First-principles data

TiNi5Si [#123], iron dopant on a nickel site (Fe_Ni) (12-fold site), 1 in every 20 substituted | r²SCAN | average DOS within approximately ±0.4 eV of the Fermi level: 0.433 states/eV per atom